CaCo2As2 (I4/mmm), (101) surface, 7.4 Å film
functional: PBEsol
magnetic moment per atom: 0.00 μ_B/atom

MgZnSe2 (P3m1)
functional: PBE
electron band mass: 0.13 m_0

ordered Na<sub>0.75</sub>Li<sub>0.25</sub>AlO<sub>2</sub> (#5), neutral vacancy on the Al sublattice (VAl) (site 1 of 3), relative to the pure elements, supercell of 32 atoms
functional: r2SCAN
formation energy: 12.98 eV

Ni<sub>2</sub>LuB<sub>2</sub>C (#69)
functional: LDA
atomic volume: 10.0 Å^3/atom

ordered ZnS<sub>0.4</sub>Te<sub>0.6</sub> (#160), (11-20) surface plane, d<sub>slab</sub> = 8.2 Å
functional: LDA
electron affinity: 3.70 eV

Ir<sub>2</sub>AgMn<sub>9</sub>N<sub>3</sub> (#164)
functional: PBE+rVV10L
remark: doubtful: it includes the strain energy of another functional's geometry
ΔH<sub>mix</sub> relative to Mn<sub>3</sub>IrN (Pm-3m) and Mn<sub>3</sub>AgN (Pm-3m): -1.274 meV atom⁻¹

Co<sub>3</sub>Nb<sub>3</sub>Ge<sub>2</sub>Si (#189)
functional: PBEsol
ΔH<sub>f</sub>: -0.55 eV/atom

AlIn<sub>2</sub>Cu<sub>3</sub>O<sub>6</sub> (#12)
functional: PBEsol
calculated E<sub>g</sub>: 0.76 eV

AgInSn (Amm2), (010) surface, 8.7 Å film
functional: PBEsol
average nearest-neighbor distance ⟨d<sub>NN</sub>⟩: 2.905 Å
film thickness (nucleus to nucleus): 6.753 Å
minimum interatomic distance: 2.828 Å

AgSbSeTe (P3m1), (11-20) surface, 6.4 Å film
functional: PBE
calculated E<sub>g</sub>: 0.17 eV

Hf3CN2 (P-3m1)
functional: PET-OMAD-S (machine-learned potential)
atomic volume: 11.7 Å^3/atom

fcc Li, (001) surface plane, d<sub>slab</sub> = 17.2 Å
functional: PW91
D(E) averaged from about 0.2 eV below to about 0.2 eV above E<sub>F</sub>: 0.514 states/eV per atom

TiSnBa<sub>2</sub>O<sub>6</sub> (#38), neutral Ti antisite on the Ba site (TiBa), relative to the pure elements, supercell of 30 atoms
functional: r2SCAN
remark: doubtful: it includes the strain energy of another functional's geometry
formation energy: 3.39 eV

ordered Si<sub>0.5</sub>Ge<sub>0.5</sub> (#166)
functional: GFN1-xTB (tight binding)
calculated largest energy gap near the Fermi level: 0.303 eV
calculated HOMO-LUMO gap: 0.303 eV
experiment: Si0.5Ge0.5 (alloy, amorphous): optical gap 1.45 eV (film, hydrogenated a-Si,Ge:H, about 50 at.% Ge, glow discharge, Tauc plot)

ordered Hf<sub>0.5</sub>Ti<sub>0.5</sub>Sb<sub>0.5</sub>P<sub>0.5</sub> (#186), (11-20) surface plane, d<sub>slab</sub> = 5.6 Å
functional: PBE
electron work function: 4.25 eV

IrTiSi<sub>2</sub> (#11), (010) surface plane, d<sub>slab</sub> = 4.0 Å
functional: PBEsol
electron work function: 4.92 eV

ordered HfSe<sub>1.5</sub>S<sub>0.5</sub> (#164)
functional: LDA
remark: doubtful: the gap is so narrow that the bands may be inverted
electron band mass: 0.38 m_0

PbSi<sub>2</sub>CGe<sub>2</sub> (#8)
functional: PBEsol
ΔH<sub>f</sub>: 0.46 eV/atom

Zr<sub>2</sub>CS MAX phase, Se replacing S (SeS), 1 of 8 replaced
functional: LDA
remark: doubtful: it includes the strain energy of another functional's geometry
ΔE<sub>sub</sub>: 0.94 eV

MnTa (#65)
functional: PW91
D(E) averaged from about 0.2 eV below to about 0.2 eV above E<sub>F</sub>: 0.990 states/eV per atom
average Fermi velocity: 4.233 10⁵ m/s
near-E<sub>F</sub> spin polarization: 32.92 %
max. atomic spin moment m<sub>s</sub>: 1.001 Bohr magnetons

NiPtFe<sub>2</sub> (#47), (110) surface plane, d<sub>slab</sub> = 6.3 Å
functional: PBE
magnetic moment per atom: 1.71 μ_B/atom

ordered AlAs<sub>0.5</sub>P<sub>0.5</sub> (#123)
functional: PBEsol
remark: doubtful
D(E) averaged from about 0.4 eV below to about 0.4 eV above E<sub>F</sub>: 0.340 states/eV per atom

ZrTiPd2Si4 (Pm), Bi substituting for Si (site 1 of 4), 1 in 16
functional: r2SCAN
cell parameter a: 4.996 Å
cell parameter along the b axis: 3.574 Å
cell length c: 7.290 Å
average distance from the impurity site to the 8 nearest atoms: 2.816 Å
per-atom volume change ΔV/V<sub>0</sub>: 3.320 %

BiSb (P2/c)
functional: PBEsol
minimum interatomic distance: 2.929 Å